crystal & symmetry & case & method & remark & static dielectric constant ε0 \\
\hline
ordered Cs1.5Rb0.5Te & P-4m2 & P = 0.5 GPa & LDA & - & 5.8 \\
CdAlGaSe3Te & P1 & (100) biaxial strain, ε = +1.5% & r²SCAN & - & 9.6 \\
Ga5InN6 & P3m1 & - & r²SCAN & doubtful & 10.8 \\
ordered ZnSn0.5Si0.5Sb0.5P1.5 & P1 & - & PBEsol & doubtful & 15.8 \\
In4Al3P7 & R3m & - & PBEsol & doubtful & 12.3 \\
Cs2NaInH6 & Fm-3m & P = 3 GPa & r²SCAN & - & 8.4 \\
SrCa5P3At3 & Cm & - & PBEsol & - & 12.9 \\
SrInClBr2 & P21/m & - & r²SCAN & - & 10.5 \\
magnesium germanium nitride & I-42d & - & SG4 & - & 9.3 \\
double perovskite Na2LiAlH6 & - & - & r²SCAN & - & 11.8 \\
ordered Mg0.25Zn0.75S0.5Se0.25Te0.25 & Pm & - & r²SCAN & - & 9.0 \\
Cs2SiP2 & Ibam & using the Cs2GeP2 cell parameters & PBEsol & - & 11.2 \\